Simulation summary

r2SCAN predicts that Al2Nb3 (P4/mbm, No. 127) has a lowest optical-branch frequency at the BZ center (negative for an imaginary mode) of 105.4 cm^-1.